RbAuSe [Cmcm]; r2SCAN+D3(BJ); highest Γ-point phonon frequency of the simulation cell: 234.2 cm-1
NiPtCu<sub>2</sub> [C2/m, no. 12]; SevenNet-0 (machine-learned potential); highest Γ-point phonon frequency of the simulation cell: 284.7 cm-1
AgMnInS3 [P1], +1% biaxial strain in the (001) plane; r²SCAN; highest Γ-point phonon frequency of the simulation cell: 335.9 cm-1; largest on-site spin moment: 4.300 μ_B; energy relative to the unstrained structure: 1.172 meV/atom; mean in-plane normal stress in the tension-positive convention: 0.804 GPa
Al<sub>2</sub>CrN<sub>3</sub> [C2/m, no. 12]; GGA-PBEsol; highest Γ-point phonon frequency of the simulation cell: 714.6 cm-1; largest on-site spin moment: 2.295 μ_B
ordered In<sub>0.75</sub>Al<sub>0.25</sub>As<sub>0.25</sub>P<sub>0.75</sub> [Pmm2, no. 25]; r²SCAN; highest Γ-point phonon frequency of the simulation cell: 402.9 cm-1; mixing enthalpy with respect to Pmm2 In<sub>3</sub>AlP<sub>4</sub> and Pmm2 In<sub>3</sub>AlAs<sub>4</sub>: 3.895 meV/atom
TiAgIn [F-43m, no. 216]; SG4; highest Γ-point phonon frequency of the simulation cell: 225.0 cm-1
AlPS<sub>2</sub>Te<sub>2</sub> [P1, no. 1]; r²SCAN; highest Γ-point phonon frequency of the simulation cell: 502.6 cm-1
ordered HgS<sub>0.25</sub>Te<sub>0.5</sub>Se<sub>0.25</sub> [Cm, no. 8]; r²SCAN; highest Γ-point phonon frequency of the simulation cell: 214.2 cm-1; mixing enthalpy with respect to Cm Hg<sub>4</sub>SSe<sub>3</sub> and Cm Hg<sub>4</sub>STe<sub>3</sub>: 4.883 meV/atom